When neutral Va_Pt (site 1 of 7) in Ru₅Pt₇ [Cm] (36-atom supercell) is calculated with BEEF-vdW, the density of states N(E) averaged over approximately E_F ± 0.4 eV is 1.077 states/eV per atom.
When N substituting for O in Cs2PuO2Cl4 [C2/m] (12.5% N) is calculated with LDA+U, the total magnetic moment per cell is 7 Bohr magnetons and the largest single-site spin moment (m_max) is 2.336 Bohr magnetons.
When a (001) slab of CdAs₂ [P4₁2₁2] (10.3 Å slab) is calculated with r2SCAN, the CBM depth below vacuum is 3.39 eV.
We ran r2SCAN on YScIn₄N₆ [C2/m] and found that its crystal density is 7.308 g/cm3, its mean nearest-neighbour distance is 2.303 angstrom, its lattice parameter along the a axis is 5.772 angstrom, its b-axis length is 9.821 angstrom, its c-axis lattice parameter is 5.767 angstrom and its lattice angle β of the conventional cell is 109.7 deg.